crystal; space group; case; method; longest center-to-vertex distance in the Se coordination polyhedron [angstrom]; mean transverse strain ε_trans [%]
BiSb3S2Se2Te2; Pm, #6; [100] axis strained uniaxially by -1.2%; HSE06+D3; 3.063; 0.373